Calculated properties

DFT (r2SCAN) predicts that polar orthorhombic (Pca21) ZrO2 with Sc on 12.5% of the cation sites and compensating vacancies on 3.12% of the O sites (zero stress, single Zr28Sc4O62 SQS, single domain, axis 1 ∥ long axis, axis 3 ∥ P (fluorite reference)) (remark: not checked against measurements; the polar phase is strongly distorted; functionals disagree widely) has a d33 of 0.2 pm/V and a piezoelectric strain coefficient d33,f of a laterally clamped film, along c of -0.88 pm/V.

r²SCAN on r²SCAN+rVV10 geometries gives an O atom (in C2H3O2, which has no bond to the surface; bonded to C; accepting 2 H bonds from N; one of 2 alike) of reacted acetic acid (split into C2H3O2 (with no bond to the surface) and H (on N)) on AlN(0001), with NH2 on three in four of the top Al atoms and NH3 on the rest (coverage 1.00 per nm²) (remark: the slab has an unscreened polarization field; other products may be lower) a ground-state Bader charge of O of -1.26 e, an atoms-in-molecules (AIM) charge on O with the core vacancy present and its charge counted of -0.71 e, a screening electrons gained by the adsorbate with the core hole (Bader count, which overstates charge transfer) of 0.11 and a range of initial-state O 1s core-level shifts among like atoms (max − min) of 0.20 eV.

hybrid DFT (HSE06) gives Mg-doped wurtzite ZnO (25% of cations replaced), dopants in full columns along [0001] (relaxed lattice, Zn36Mg12O48 simulation cell, single ferroelectric domain) (remark: not checked against measurements) an elastic modulus C11 of 210 GPa, an elastic modulus C12 of 116 GPa, an elastic modulus C13 of 101 GPa, an elastic modulus C33 of 204 GPa and an elastic modulus C44 of 46 GPa.

r²SCAN on r²SCAN+rVV10 geometries predicts that the reaction Si-O + HCl → Si-Cl + H-O of one molecule with one Si-O bond in SiO2 (amorphous) (attack at the Si of one SiO4 unit, 1.62 Å bond taken as typical, leaving O shared by 2 Si with a bridging angle of 142°) (remark: the same calculation in r2SCAN+rVV10 missed its lab check on reaction energies; a learned potential made the glass) has a net reaction energy E_rxn (reference: molecule in vacuum and empty glass matrix, negative values favorable) of 1.49 eV.

r²SCAN+rVV10 on r²SCAN geometries gives an added molybdenum atom in amorphous SiO2 with OH/Si = 1/6 (q = +3, EF = Eg/2 above the VBM, average of the lowest-energy sites of all cells) (remark: not checked against measurements; the glass is a bond-switching model; the glass settled further in some cells) an E_sol (ref. bulk Mo) of 6.71 eV and a solution energy relative to a free Mo atom of 0.73 eV.

DFT (r2SCAN) predicts that an O atom (bonded to 1 In and 2 Ga; 3.59 Å from the defect) at interstitial H (charge -1; as a hydroxyl; nearest metals Ga at 2.5 Å, In at 2.8 Å, Zn at 2.8 Å, Zn at 3.2 Å and Ga at 3.3 Å) in a-InGaZnO (In:Ga:Zn = 3:1:2) (remark: not checked against measurements; a learned potential made the glass; it may ionize in a larger cell; metals trap two of the electrons, and in HSE06 such forms are almost never as stable as charge +1; without the cell's charged background, about 0.2 eV higher per unit of positive charge; with the core hole its sign may differ) has an initial-state oxygen 1s core-electron binding energy minus its mean value in the film without defects of 0.88 eV and a change in the atom's initial-state O 1s binding energy on introducing the defect of 0.44 eV.

r²SCAN ΔSCF on r²SCAN+rVV10 geometries predicts that an N atom (in C6H18N3Si; bonded to 2 C and Si; N-C 1.42 to 1.46 Å, N-Si 1.81 Å) of reacted SiH(NMe2)3 (split into C6H18N3Si (on Ru) and H (on Ru)) on clean RuAl(110) (adsorbed at an areal density of 1.00/nm²) (remark: its lab check passed, but had no case like this; other products may be lower) has a N 1s binding energy (referenced to the Fermi level, calibrated to one measured line) of 398.13 eV.

transition-state theory with Eckart tunneling on PW6B95-D3(BJ)//ωB97X-D3(BJ) predicts that the gas-phase silylation TiF4 + SiH4 → Ti(SiH3)F3 + HF (remark: not checked against measurements) has a log₁₀ of the second-order rate constant (cm³ molecule⁻¹ s⁻¹) in the infinite-pressure limit at 100 °C of -41.1, a log₁₀ of the second-order rate constant (cm³ molecule⁻¹ s⁻¹) in the infinite-pressure limit at 200 °C of -35.0, a log₁₀ of the second-order rate constant (cm³ molecule⁻¹ s⁻¹) in the infinite-pressure limit at 300 °C of -30.9 and a log₁₀ of the second-order rate constant (cm³ molecule⁻¹ s⁻¹) in the infinite-pressure limit at 400 °C of -28.1.

HSE06+D3(BJ)//r²SCAN+rVV10 predicts that aluminum cluster (n = 6) on a monolayer WS2 support (adsorbed without reacting with the surface) (remark: the same calculation in r2SCAN+rVV10 missed its lab check; a larger cell may hold a lower, longer shape) has an energy of the heaped or upright form less the flat-lying form of -0.59 eV.

rev-vdW-DF2//r²SCAN+rVV10 predicts that the reaction Ca* + 2 F* + Sn(acac)2(g) → Ca vacancy + CaF(acac)(g) + SnF(acac)(g) at a top Ca atom (originally bonded to 7 F) on CaF2(111) (1.52 nm² cell) (remark: r2SCAN+rVV10 missed its lab check on which materials etch) has an overall reaction energy per removed atom of 5.14 eV.

LAK on r²SCAN geometries predicts that a Zn atom (bonded to 4 O; 3.74 Å from the defect) at an O vacancy holding one H (charge +1; as H on metal; the missing O was bonded to 1 Ga and 2 Zn; nearest metals Zn at 1.9 Å, Zn at 2.1 Å, Ga at 2.1 Å, Zn at 2.8 Å and In at 3.3 Å) in a-InGaZnO4 (remark: such values missed their lab check; a learned potential made the glass; includes a lasting rearrangement of the glass) has a nuclear quadrupole coupling constant C_Q of ⁶⁷Zn of -20.1 MHz.

r²SCAN+rVV10 gives wurtzite AlN alloyed with Sc at 50% of cation sites, with Sc filling contiguous (0001) planes in turn (no external stress, supercell composition Al24Sc24N48) a theoretical density of 3.379 g cm⁻³, an effective polar phonon frequency perpendicular to c of 579 cm-1 and a c-axis effective polar phonon wavenumber of 523 cm-1.

DFT (r2SCAN) predicts that non-polar orthorhombic (Pbcn) HfO2 with uncompensated vacancies on 6.25% of the O sites (no external stress, supercell composition Hf32O60) (remark: not checked against measurements) has an E − E_Pca2_1 of 63.6 meV per formula unit.

RPBE + defect scattering theory predicts that a Si interstitial (Si(i)) in tetragonal Zr2Si (dizirconium silicide) (space group #140) (remark: not checked against measurements) has a direction-averaged residual resistivity per atomic percent in the dilute limit of 36.0 μΩ cm per at.%.

transition-state theory on optB88-vdW//r²SCAN+rVV10 (no better than guessing on published processes) gives the initial uptake of RuO4 after the inhibitor ethanethiol (100 Pa; a layer with a one-molecule gap in each cell wherever it stays) on bare TiN(100) surface relative to an amorphous Si3N4 surface with NH2 and NH densities of 4.3 and 4.3 nm⁻² (at 10 Pa precursor) (remark: r2SCAN+rVV10 missed its lab check on sticking probabilities; first steps on ideal surfaces, not a film's selectivity; one patch of a glass that a learned potential made; the limits are for a further step that takes 1 s or no time; the slab has a lower form; this approach missed its lab check on selectivity; uptake on TiN(100) is rough) a lower end of the estimated range of log10 of the TiN(100) versus Si3N4 uptake-rate ratio at 350 °C of 6.7 and an upper limit of log10 of the uptake rate on TiN(100) over that on Si3N4 at 350 °C of 8.4.

DFT (r2SCAN) predicts that the bound H–vacancy pair, with the vacancy on the Al site, in tetragonal TiAl3 (titanium trialuminide) (space group #139) (symmetry-distinct Al site of lowest energy, 2 H–Ti and 2 H–Al contacts) has a H LVM energy (lowest of 3 modes, fixed host) of 49 meV, a H LVM energy (middle of 3 modes, fixed host) of 94 meV and a highest vibrational mode energy ħω of H (host atoms fixed) of 133 meV.

optB88-vdW//rev-vdW-DF2 predicts that the reaction Mo(PhEt)2* → Mo(cyclo[C(CHCH3)CHCHCHCHCH])(PhEt)* + H* on Mo(110) precovered with 9.1 H per nm² (1.75 nm² cell, PhEt: ethylbenzene) (remark: the same calculation in rev-vdW-DF2 missed its lab check on clean surfaces' barriers) has a barrier height from the adsorbed reactant to the transition state of 0.37 eV and a transition-state energy relative to that on the clean surface, both referenced to the gas phase of 0.21 eV.

transition-state theory on optB88-vdW//r²SCAN+rVV10 gives tricarbonyl(2,3-dimethylbutadiene)ruthenium adsorbed on a full inhibitor layer of aniline (bound by aniline → C6H6N* + ½ H2; 5.4 per nm²) on bare (111) face of copper (A = 1.48 nm², P = 10 Pa) (remark: not checked against measurements; with estimated vibrations) a log10(θ) at adsorption-desorption equilibrium for the intact molecule, 250 °C, reactions ignored of -9.4.

r²SCAN+rVV10 predicts that W(CO)6 adsorbed on the clean Co(0001) surface (coverage 1.19 per nm², reacted: split into WC5O5 (on Co) and CO (on Co), 1 W-C bond opened) (remark: this method missed its lab check; other products may be lower) has an adsorption energy of the reacted state relative to the gas-phase molecule (negative if exothermic) of -2.93 eV.

r²SCAN+rVV10 gives wurtzite GaN with Zn on 16.7% of the cation sites and Zr on 16.7% of the cation sites ((0001) film at +2% biaxial strain, one quasi-random Ga32Zn8Zr8N48 cell, single domain) a piezoelectric tensor component e33 at fixed internal coordinates of -0.82 C m⁻², an internal-relaxation part of the piezoelectric stress coefficient e33 of 3.08 C m⁻² and a clamped-ion elastic constant C33 of 373 GPa.

r²SCAN+rVV10 on rescaled rev-vdW-DF2 geometries gives P in place of one Ni atom in the top plane of the ferromagnetic Ni(100) surface (remark: the same calculation in rev-vdW-DF2 missed its lab check on pure metals) a reaction energy for substituting P for Ni, consuming PH3(g) and releasing 3/2 H2(g) and ferromagnetic Ni(s) of -2.12 eV and a solute segregation energy (zero at the corresponding site 5.2 Å deep, negative where this site is more stable) of -1.00 eV.

LC-ωPBE-D3(BJ)/SMD//B3LYP-D4 predicts that aqueous-phase Zr–O bond scission by HF + H3O⁺ in the ZrO2 model cluster Zr(OH)3-OZr(OH)3 (reactants plus 3 explicit H2O, preformed etchant complex conc. 1 M, incoming group attaches to the metal first) (remark: this method missed its lab check; the change with temperature is unreliable; the metal has fewer neighbors than in many solids, so may react far more easily than its film; the metal may hold too few waters; ωB97M-V's barriers on metals are below measured ones; forms with a further bridge, which can be much lower, were left out) has a log10 of the Eyring rate constant per bond (s⁻¹) at 80 °C and 1 M preassociated etchant of 5.6.

RPBE ΔSCF on r²SCAN+rVV10 geometries gives a surface Al atom (bonded to 6 Ni and 4 Al, and to C of the adsorbate; level with the adsorbate-free surface's top heavy atom) beside reacted GaMe3 (split into C2H6Ga (on Ni) and CH3 (on Al and Ni)) on bare NiAl(110) (coverage 1.08 per nm²) (remark: its lab check passed, but had no case like this; other products may be lower) an Al 2p3/2 binding energy shift relative to the substrate peak of 0.24 eV.

r²SCAN with HSE06 band edges + a hydrogenic model with r²SCAN's band mass predicts that a Si atom occupying a Ga lattice site (Si(Ga)) in CuAu-ordered GaAlAs2 (ordered alloy) (remark: this method missed its lab check) has a (+/0) level relative to the valence band maximum of 1.83 eV and a (+/0) level's depth below the conduction band minimum of 0.02 eV.